MoH2Cp2 adsorbed on Mo(110) precovered with 4.6 H per nm², 1.75 nm² cell by rev-vdW-DF2 -> net Bader charge of the adsorbate -1.38 e, change in work function due to adsorption -0.89 eV, largest harmonic frequency of the adsorbed species 3151 cm⁻¹
Me-amd adsorbed on Ru(0001), Me-amd: N,N'-dimethylacetamidinate by rev-vdW-DF2 -> net Bader charge of the adsorbate -0.35 e, work-function difference between the surface with and without the adsorbate, one adsorbate per 1.02 nm² -1.52 eV, largest harmonic frequency of the adsorbed species 3068 cm⁻¹
H<sub>2</sub>O adsorbate on a distorted, bare cubic TaN(100) slab, coverage 0.65 per nm², intact by r²SCAN+rVV10 (remark: the thin slab distorts; the surface is metastable, as it has a lower form; at best metastable, as a reacted form is lower in r2SCAN+rVV10) -> net Bader charge of the adsorbate 0.00 e, adsorbate-induced work function change -0.25 eV
adsorbed SiOC(CH<sub>3</sub>)(CHC(CH<sub>3</sub>)(O)) on Ir(111) by rev-vdW-DF2 -> net Bader charge of the adsorbate 0.70 e, work-function difference between the surface with and without the adsorbate, one adsorbate per 1.03 nm² -0.91 eV, largest harmonic frequency of the adsorbed species 3047 cm⁻¹